* InGaZnO4 in the amorphous state, In atom (neighbours O at 2.06, 2.07, 2.17 and 2.21 Å; nearest metal In at 2.93 Å; 1.86 Å from the defect) with the most spin in its sphere at an O vacancy (charge +1; the missing O was bonded to 2 In and 1 Zn; nearest metals In at 1.9 Å, In at 1.9 Å, Zn at 2.9 Å, Zn at 3.4 Å and Ga at 3.6 Å): HSE06 on r2SCAN geometries (remark: not checked against measurements; a learned potential made the glass; this method's Ga and In couplings were 30 to 70% too small in two measured radicals; the isotropic part lacks core polarization; this form is never the stable one in HSE06) isotropic hyperfine interaction with the indium-115 nucleus 2381 MHz, ¹¹⁵In HFCC (smallest-magnitude principal component) 2289 MHz, ¹¹⁵In hyperfine interaction along the principal axis of second-strongest coupling 2293 MHz, principal ¹¹⁵In hyperfine coupling constant of greatest magnitude 2563 MHz